Ti6Ge2Sb (P-62m, hexagonal) / DFT (r2SCAN) / wavelength of the reflectance dip: 530 nm / reflectance at the dip: 39 %
BaPd2In2 (C2/m, monoclinic) / DFT (r2SCAN) / wavelength of the reflectance dip: 400 nm / reflectance at the dip: 36 %
Ti5Mn (P4/mmm, tetragonal) / DFT (r2SCAN) / wavelength of the reflectance dip: 670 nm / reflectance at the dip: 49 %
Y3Rh2IrIn3 (P-62m, hexagonal) / DFT (r2SCAN) / wavelength of the reflectance dip: 600 nm / reflectance at the dip: 44 %
La2Cu4AlGe3 (P-4m2, tetragonal) / DFT (r2SCAN) / wavelength of the reflectance dip: 400 nm / reflectance at the dip: 45 %
La2Rh3AuGa4 (P-4m2, tetragonal) / DFT (r2SCAN) / wavelength of the reflectance dip: 650 nm / reflectance at the dip: 52 %
Na5Mg2Tl4 (P2/m, monoclinic) / DFT (r2SCAN) / wavelength of the reflectance dip: 520 nm / reflectance at the dip: 54 %
Sc4Au2ZnGa (R-3m, rhombohedral) / DFT (r2SCAN) / wavelength of the reflectance dip: 720 nm / reflectance at the dip: 36 %
SrMgSn (P4/nmm) / DFT (r2SCAN) / wavelength of the reflectance dip: 420 nm / reflectance at the dip: 50 %
AuSnGeAs (R3m, rhombohedral) / r2SCAN+rVV10 / wavelength of the reflectance dip: 430 nm / reflectance at the dip: 38 %
Ti2CrCu (P4/mmm, tetragonal) / DFT (r2SCAN) / wavelength of the reflectance dip: 500 nm / reflectance at the dip: 48 %
Au2AgGe (P4/mmm, tetragonal) / DFT (r2SCAN) / wavelength of the reflectance dip: 410 nm / reflectance at the dip: 57 %